formula; space group; case; functional; remark; result
Y4Al2O; I4/mmm, tetragonal; temperature: 300, grain: 20, mass of: O, mass: 1.0; Boltzmann equation in r2SCAN, with O's mass set to 1; "without scattering by electrons; metallic, and in good metals electrons carry most of the heat; the lattice part leaves out scattering by electrons, so may be too high"; "orientation-averaged phonon thermal conductivity at 300 K from the Boltzmann transport equation using r²SCAN and a modified mass for one element 3.55 W/m·K; lattice thermal conductivity along the most conductive direction at 300 K (BTE, r2SCAN, atomic mass of one element changed) 4.49 W/m·K; lattice thermal conductivity along the least conductive direction at 300 K (BTE, r2SCAN, one element's atomic mass modified) 1.67 W/m·K; κ_lat anisotropy ratio (max/min) at 300 K from the r2SCAN phonon BTE with mass substitution on a single element 2.68; orientationally averaged lattice thermal conductivity κl at 300 K with monoisotopic elements and mass substitution on one species (Peierls–Boltzmann equation, r2SCAN) 3.55 W/m·K; κL along a at 300 K (BTE, r2SCAN, one element's mass modified) 4.49 W/m·K"
Pd2Au2Al; I4/mmm; -; r2SCAN meta-GGA; -; compression modulus 163 GPa
CaZn2N2; P-3m1; -; r2SCAN meta-GGA; -; cell volume per atom 12.3 Å^3/atom
Y2ZrN3; Immm, orthorhombic; -; r2SCAN meta-GGA; -; "density ρ 6.33 g cm⁻³; ΔE vs. competing phases 14 meV atom⁻¹; atomization energy per atom 6.68 eV/atom; DOS(EF) 0.19 per eV per atom"
Ga2GeSe; I-42d, tetragonal; -; Boltzmann equation in r2SCAN; -; "r2SCAN BTE coherent share of κ_lat at 300 K 1.92 %; κL anisotropy (max/min) at 300 K from the r²SCAN phonon BTE 1.03; minimum over directions of the lattice thermal conductivity κl at 300 K from r2SCAN Boltzmann transport 9.67 W/m·K; r2SCAN BTE mode-averaged phonon linewidth normalized by frequency at 300 K 1.15 %; κl,avg (300 K, phonon BTE, r2SCAN) 9.86 W/m·K; average lattice thermal conductivity at 300 K for a grain size of 20 nm (r2SCAN) 2.76 W/m·K"
CePt3Si; P4mm; -; r2SCAN meta-GGA; the magnetic order is undecided; net magnetic moment μ 0.00 μB per atom
Sr3Ga2P4; C2/c, monoclinic; -; r2SCAN+rVV10; -; κL along the highest-κ direction at 300 K (r2SCAN, BTE) 2.86 W/m·K
Cu2ZnSiTe2Se2; C2, monoclinic; -; phonons at Γ and the response to a field (r2SCAN); -; "zero-frequency dielectric constant ε(0) given to AMSET 11.9; ħω_po 26 meV"